Calculated properties

formula, symmetry, system, theory, remark, result
tetragonal TaP (tantalum monophosphide), I4_1md, "freestanding 0.49-nm-diameter nanowire oriented along the [100] direction, 4 atoms/cell, cell formula Ta2P2", PBEsol on rescaled r2SCAN geometries, this method missed its lab check on elements' work functions; counted from a Fermi level inside its gap, WF 4.24 eV
single Br atom adsorbed on a suspended 2H-WSe2 monolayer, -, -, DFT-HSE06, "such sites, shapes and spins missed their lab check", "vertical distance of Br above the outermost atomic plane, charge 0 2.71 Å; q_Bader(Br), charge state 0 -0.30 e; μ_spin, net, at charge -1 0.0 μB; separation between the Br atom and its closest neighbour, Se, for q = -1 3.30 Å; vertical distance of Br above the outermost atomic plane, charge -1 2.72 Å; q_Bader(Br), charge state -1 -0.73 e"
amorphous Al2O3 with 7.2 OH per 100 Å² of surface, -, "reaction O-[C3H9Si]* + Mo(NMe2)4 → O-Mo(NMe2)3* + [C3H9Si]NMe2 (Mo(NMe2)4 = tetrakis(dimethylamido)molybdenum) at a full inhibitor layer of (dimethylamino)trimethylsilane (bound by SiMe3(NMe2) + H* → SiC3H9* + C2H7N; 2.7 per nm²), less one molecule per cell,, cell footprint 1.11 nm²", HSE06-D3(BJ)//r2SCAN+rVV10, not checked against measurements; one patch of a glass that a learned potential made; the separated products may be too high; the slab has a lower form, energy of the separated products relative to the separated reactants 0.10 eV
wurtzite gallium mononitride, P6_3mc, Pd-for-Ga substitution, DFT-HSE06, less sure for a partly filled d or f shell; the host's gap may be too narrow, trap level Et − Ev (+1/0) 0.52 eV; trap depth Ec − Et (+1/0) 2.69 eV; trap level Et − Ev (0/−1) 2.06 eV; trap depth Ec − Et (0/−1) 1.15 eV
reaction Al(CH3)(Cp)* → Al(Cp)* + CH3* on Al-terminated θ-CuAl2(001), -, -, rev-vdW-DF2, "the barrier may be far too high, as the path may not begin at the reactant's lowest pose; the path may not begin at the reactant's pose", "length of the breaking Al-C bond in the transition state 2.67 Å; magnitude of the imaginary vibrational wavenumber at the saddle point, slab kept rigid 68 cm^-1; net atomic Bader charges summed over the adsorbate in the transition state -0.41 e; zero-point energy contribution to the forward activation barrier 0.02 eV"
regular O atom near the interface of amorphous Al2O3 on β-Ga2O3(-201), -, "1.0 Å into the amorphous Al2O3 from interface 2, total charge +1, reaction: O-H → H on another O, sought towards the channel's middle", HISS + transition-state theory with a kT/h prefactor, one path at one site in one model; not checked against measurements, "log10(kf/s⁻¹) with zero-point energy correction at 125 °C 3.5; log10(kf/s⁻¹) with zero-point energy correction at 400 °C 7.6; log10 kr (s⁻¹, ZPE-corrected, T = 125 °C) 6.9; log10 kr (s⁻¹, ZPE-corrected, T = 400 °C) 9.6"
the gas-phase reaction CH3C(CH3)NC(CH3)O → CH3C(CH3)N + CH3CO, -, -, r2SCAN-D4//PBE0-D3(BJ), not checked against measurements, ΔH_rxn at 298 K 304.2 kJ mol⁻¹
(212) twin boundary of monoclinic HfO2, -, -, DFT-r2SCAN, not checked against measurements, GBE (grain boundary energy) 1.548 J/m2; interfacial excess volume per unit area 0.44 Å
surface reaction cyclo[CH(SiI2)CHCHCHCH](ads) → Cp(ads) + SiI2(ads) on tetragonal MoSi2(112) with Si termination, -, -, harmonic transition-state theory on rev-vdW-DF2, this method missed its lab check on barriers; the surface itself rearranges; a pose with a barely broken bond is lower, "log10(k_rev/s⁻¹) at 300 °C, per site at unit coverages 8.5"
pristine TiN(100), -, "(2,4-dimethylpentadienyl)(ethylcyclopentadienyl)ruthenium adsorbed, cell footprint 1.16 nm²", optB88-vdW//r2SCAN+rVV10, not checked against measurements, energy change on adsorption of the intact molecule (negative if bound) -1.20 eV
gaseous CrBr2, -, name: chromium dibromide, PBE0-D3(BJ)//ωB97X-D3(BJ), not checked against measurements; an electronic state is unsure, anion vertical detachment energy 2.93 eV
pristine bixbyite In2O3(111) surface, -, "reaction InCl3* + N2H4(g) → InCl3(N2H4)* at a top In atom (originally bonded to 5 O), simulation cell with a 1.78 nm² cross-section parallel to the surface", r2SCAN+rVV10, not checked against measurements; a state may be metastable; the last uptake includes an O atom's return to its site, ligand-uptake reaction energy -1.20 eV